According to r²SCAN, tetragonal Hf2CuZnGe2 (space group P42/mmc, No. 131) has a ΔHf of -0.53 eV atom⁻¹.

According to r²SCAN, FeCoAs (space group P-62m) has a ΔHf of -0.03 eV atom⁻¹.

At the r²SCAN level, monoclinic Lu2MgHfO6 (space group P21/c, No. 14) shows a ΔHf of -3.62 eV atom⁻¹.

According to r²SCAN, tetragonal NaCo2ThN2 (space group P42/nnm, No. 134) has a ΔHf of -0.55 eV atom⁻¹.

According to r2SCAN+rVV10, Li2Cu4Cd4ZnIn4GeSe16 (space group Pmm2) has a ΔHf of -0.64 eV atom⁻¹.

According to r2SCAN+rVV10, B9C2N9 (space group Pm) has a ΔHf of -1.25 eV atom⁻¹.

Experimentally, ZnSiAs2 (I-42d) has a formation enthalpy of -92.9 kJ/mol. According to r²SCAN, ZnSiAs2 (space group Pna21) has a ΔHf of -0.27 eV atom⁻¹.

At the r2SCAN+rVV10 level, SnNb5S12 (space group Pmma) shows a ΔHf of -1.02 eV atom⁻¹.

At the r²SCAN level, hexagonal BaW6N9 (space group P-62m, No. 189) shows a ΔHf of -0.66 eV atom⁻¹.

At the r2SCAN+rVV10 level, RhPt2 (space group I4/mmm) shows a ΔHf of -0.03 eV atom⁻¹.

In experiments on VO (face-centred cubic, Fm-3m), the formation enthalpy is -431.8 kJ/mol, or -2.238 eV/atom (298 K). According to r2SCAN+U, orthorhombic VO (vanadium monoxide) (space group Pmmn, No. 59) has a ΔHf of -2.12 eV atom⁻¹.

According to r2SCAN+rVV10, Rb4K4Hg3CdTe4 (space group P4mm) has a ΔHf of -0.86 eV atom⁻¹.

According to r²SCAN, trigonal CsCo20As6 (space group P-3m1, No. 164) has a ΔHf of -0.03 eV atom⁻¹.

At the r2SCAN+rVV10 level, monoclinic Pb3Er8Bi5Te24 (space group Cm, No. 8) shows a ΔHf of -0.93 eV atom⁻¹.

According to r²SCAN, tetragonal Hf2BeGe3Se (space group P4/nmm, No. 129) has a ΔHf of -0.65 eV atom⁻¹.

According to r2SCAN+rVV10, trigonal Al2TiS4 (space group P-3m1, No. 164) has a ΔHf of -1.31 eV atom⁻¹.

According to r²SCAN, tetragonal Zr3GeO8 (space group I-42m, No. 121) has a ΔHf of -3.27 eV atom⁻¹.

At the r2SCAN+rVV10 level, rhombohedral Pd2SbTe6 (space group R-3, No. 148) shows a ΔHf of -0.24 eV atom⁻¹.

According to r²SCAN, hexagonal BaCuSb (space group P63/mmc, No. 194) has a ΔHf of -0.84 eV atom⁻¹.

According to r²SCAN, orthorhombic VTcC (space group Pca21, No. 29) has a ΔHf of -0.33 eV atom⁻¹.

According to r2SCAN+rVV10, orthorhombic KBa5SiAsO2 (space group Pmn21, No. 31) has a ΔHf of -1.57 eV atom⁻¹.

At the r²SCAN level, CaCu2Ga5 (space group Immm) shows a ΔHf of -0.28 eV atom⁻¹.

At the HSE06 level, monoclinic SrSn(PO4)2 (space group C2/c, No. 15) shows a ΔHf of -2.47 eV atom⁻¹.

At the r²SCAN level, monoclinic BaGd7Sc8HO15 (space group Cm, No. 8) shows a ΔHf of -2.88 eV atom⁻¹.

According to r²SCAN, SnGeSi2 (space group I-42d) has a ΔHf of 0.10 eV atom⁻¹.

According to r2SCAN+rVV10, cubic Cs4SnSe4 (space group P-43n, No. 218) has a ΔHf of -1.26 eV atom⁻¹.

According to r2SCAN+rVV10, RbSc4TiB8O2 (space group R-3m) has a ΔHf of -1.43 eV atom⁻¹.

According to r2SCAN+rVV10, triclinic W3F16 (space group P-1, No. 2) has a ΔHf of -2.82 eV atom⁻¹.

According to r²SCAN, HeLa8N8 (space group F-43m) has a ΔHf of -1.36 eV atom⁻¹.

At the r²SCAN level, SrY3Si4 (space group P21/m) shows a ΔHf of -0.78 eV atom⁻¹.

At the HSEsol level, SnGe6Si (space group I-42m) shows a ΔHf of 0.03 eV atom⁻¹.

At the r²SCAN level, monoclinic RbAuTi2Nb2O10 (space group P21/m, No. 11) shows a ΔHf of -2.71 eV atom⁻¹.